Simulation summary

When the (10-10) surface of LuIrSn (P-62m) (film thickness 6.4 Å) is calculated with BEEF-vdW (remark: doubtful: it includes the strain energy of another functional's geometry), the surface energy per unit area is 1.4 J/m2.
We ran PBEsol on an aluminum-for-tin substitution in PbCl2-type tin(II) chloride (1 of 8 replaced) and found that its theoretical largest Eg near the Fermi energy is 1.640 eV and its theoretical energy separation between the highest filled and lowest empty states is 0.329 eV. As measured, undoped SnCl2 (Pnma) has a band gap of 3.9 eV.
We ran HSE06 on a (100) film of YNi2Zn4 (about 10 Å thick (on the ordered crystal's own axes), with Mg for the outermost Zn) and found that its electronic DOS in a window of about ±0.2 eV centered on the Fermi energy is 0.493 states/eV per atom.
When the (001) surface of TiNbAu (P4/nmm) (film thickness 9.2 Å) is calculated with HSE06, the theoretical band-gap energy is 0.0 eV.
When the (110) surface of hafnium monosulfide (HfS) (I41md) (film thickness 8.3 Å) is calculated with r²SCAN, the valence band maximum below the vacuum level is 2.8 eV.
When Y2CI2 (R-3m) is calculated with PET-OMAD-S+D3(BJ) (machine-learned potential), the wavenumber of the lowest-lying optical phonon at the Brillouin zone centre (negative if imaginary) is 62.01 cm-1.
We ran PBEsol on a neutral Ge vacancy in CaPdPtGe2 (I-4m2) (25-atom cell) and found that its mean outward NN displacement Δr around the defect is -0.440 Å and its maximum change in position of a host atom is 0.988 Å.
When ZrMo2O8 (C2/m) is calculated with PBEsol (remark: doubtful), the cell parameter along the c axis is 6.218 Å.
When the (100) surface of Y5SnSe4 (I4/m) (film thickness 13.7 Å) is calculated with HSE06, the work function is 2.7 eV.
When the (11-20) surface of ordered Ba0.5Sr0.5Au2 (P6/mmm) (film thickness 7.1 Å) is calculated with r²SCAN, the mean nearest-neighbor separation is 2.931 Å, the slab thickness d between the centres of the outermost atoms is 4.714 Å and the shortest nearest-neighbor distance is 2.748 Å.
We ran PBEsol on As substituting for Pd (11-fold site) in Pd2Ge (P31m) (1 in 18) and found that its electronic DOS in a window of about ±0.4 eV centered on the Fermi energy is 0.236 states/eV per atom.
When the (100) surface of Cr2CoC (Pnma) (7.7 Å film) is calculated with r²SCAN (remark: doubtful), the theoretical band-gap energy is 0.0 eV.
When an iron-for-ruthenium substitution in Ca2LaRuO6 (R-3) (1 of 4 replaced) is calculated with r²SCAN, the strong optical absorption onset E_onset at 10 μm⁻¹ is 2.040 eV, the reflectance R at λ = 589 nm is 25.95 %, the refractive index n (λ = 589 nm) is 2.948, the imaginary refractive index (589 nm) is 0.583, the refractive index n (λ = 193 nm) is 2.116 and the imaginary refractive index (193 nm) is 1.011.
We ran r2SCAN+rVV10 on a tellurium-for-arsenic substitution (site 1 of 5) in ordered In0.875Al0.125As0.625Sb0.375 (Pm) (1 of 10 replaced) (remark: doubtful) and found that its substitution energy is 0.4 eV.
We ran MS2 on a rhenium-for-arsenic substitution (6-fold site) in arsenic(III) selenide (As2Se3) (C2/m) (1 of 12 replaced) (remark: doubtful: it includes the strain energy of another functional's geometry) and found that its substitution energy is 1.0 eV.
We ran PBEsol+DMFT on a hafnium-for-titanium substitution in TiCuAl4 (I4/mmm) (1 of 4 replaced) and found that its largest long-lived d-shell local moment in the paramagnetic state is 0.414 μ_B and its largest instantaneous d-electron local moment is 1.707 μ_B.